Simulation summary

Formula, Symmetry, Case, Method, Charge-state transition level (+/-) referenced to the VBM [eV], Charge-state transition level (+/-) under the CBM [eV]
NaY(PO4)F, C2/m, "Cl on O's site, site 4i at 0.24 0 0.99", HSE06 hybrid DFT, 4.89, 2.63